{"formula": "SiHF₃(ads) → SiF₃(ads) + H(ads) on the Ru(0001) surface", "xc": "harmonic transition-state theory on rev-vdW-DF2", "remark": "this method missed its lab check on barriers; it probably has a faster way to split; no saddle was found on the path", "log10(k1/s⁻¹), forward step, T = 200 °C": 12.0, "log10(k1/s⁻¹), forward step, T = 300 °C": 12.3, "log10(k1/s⁻¹), forward step, T = 400 °C": 12.4, "log10 of the backward rate constant in site⁻¹ s⁻¹ at 300 °C and unit coverages": 0.3, "log10 of the reactive sticking coefficient at 300 °C": -1.3}
{"formula": "HCOOH(ads) → COOH(ads) + H(ads) on the Mo(321) surface", "xc": "harmonic transition-state theory on optB88-vdW//rev-vdW-DF2", "remark": "the same calculation in rev-vdW-DF2 missed its lab check on barriers", "log10(k1/s⁻¹), forward step, T = 200 °C": 10.1, "log10(k1/s⁻¹), forward step, T = 300 °C": 10.6, "log10(k1/s⁻¹), forward step, T = 400 °C": 10.9, "log10 of the backward rate constant in site⁻¹ s⁻¹ at 300 °C and unit coverages": 4.3, "log10 of the reactive sticking coefficient at 300 °C": 0.0}
{"formula": "the reaction H2* → 2 H* on Rh(111) precovered with 6.0 I per nm²", "case": "1.01 nm² cell", "xc": "harmonic transition-state theory on RPBE//rev-vdW-DF2", "log10(k1/s⁻¹), forward step, T = 200 °C": 12.9, "log10(k1/s⁻¹), forward step, T = 300 °C": 12.9, "log10(k1/s⁻¹), forward step, T = 400 °C": 12.8, "log10 of the backward rate constant in site⁻¹ s⁻¹ at 300 °C and unit coverages": 11.0, "common logarithm of the reaction probability per surface collision from the gas phase at 300 °C, layer blocking not included": -1.9}
{"formula": "surface step BH₂OC(CH₃)(CHC(CH₃)(O))* → BHOC(CH₃)(CHC(CH₃)(O))* + H* on the Ir(111) surface", "xc": "harmonic transition-state theory on rev-vdW-DF2", "remark": "this method missed its lab check on barriers; the barrier may be far too high, as the path may not begin at the reactant's lowest pose; an earlier saddle may be higher", "log10(k1/s⁻¹), forward step, T = 200 °C": 9.6, "log10(k1/s⁻¹), forward step, T = 300 °C": 10.2, "log10(k1/s⁻¹), forward step, T = 400 °C": 10.6, "log10 of the backward rate constant in site⁻¹ s⁻¹ at 300 °C and unit coverages": 9.5, "log10 of the reactive sticking coefficient at 300 °C": 0.0}
{"formula": "the reaction Co(acac)* + H* → Co* + Hacac* on Co(0001)", "case": "Hacac: acetylacetone (enol), acac: acetylacetonate", "xc": "harmonic transition-state theory on rev-vdW-DF2", "remark": "this method missed its lab check on barriers; only an estimate, as no saddle converged", "lg(kf/s⁻¹) at 200 °C, site-normalised, unit coverages": -2.7, "lg(kf/s⁻¹) at 300 °C, site-normalised, unit coverages": 0.0, "lg(kf/s⁻¹) at 400 °C, site-normalised, unit coverages": 2.0, "log10 of the backward rate constant in site⁻¹ s⁻¹ at 300 °C and unit coverages": 8.3}
{"formula": "cleavage of hydrogen from surface-bound CH₂CC, with CHCC and H both staying adsorbed, on NbSi₂(101̄2) terminated by silicon", "xc": "harmonic transition-state theory on rev-vdW-DF2", "remark": "this method missed its lab check on barriers", "log10(k1/s⁻¹), forward step, T = 200 °C": 5.5, "log10(k1/s⁻¹), forward step, T = 300 °C": 6.9, "log10(k1/s⁻¹), forward step, T = 400 °C": 7.8}
{"formula": "the reaction MoOCl4* → MoOCl3* + Cl* on Si-terminated tetragonal MoSi2(112) precovered with 19.4 Mo per nm²", "case": "1.24 nm² cell", "xc": "harmonic transition-state theory on rev-vdW-DF2", "remark": "this method missed its lab check on clean surfaces' barriers; the surface itself rearranges; the layer rearranges into a lower form than its reference; an adsorbed state may be short-lived; it may split as it lands; the saddle has no imaginary mode on a rigid slab; an earlier saddle may be higher; may be too fast, as any rise to the separated fragments isn't counted", "log10(k1/s⁻¹), forward step, T = 200 °C": 12.0, "log10(k1/s⁻¹), forward step, T = 300 °C": 12.1, "log10(k1/s⁻¹), forward step, T = 400 °C": 12.2}
{"formula": "the reaction CH2CCHC(CH2)O* → CH2CCHCCH2* + O* on Ni/Si-terminated NiSi(010) (axes b < a < c)", "xc": "harmonic transition-state theory on RPBE//rev-vdW-DF2", "log10(k1/s⁻¹), forward step, T = 200 °C": 2.7, "log10(k1/s⁻¹), forward step, T = 300 °C": 4.6, "log10(k1/s⁻¹), forward step, T = 400 °C": 5.9, "log10 of the backward rate constant in site⁻¹ s⁻¹ at 300 °C and unit coverages": -4.0}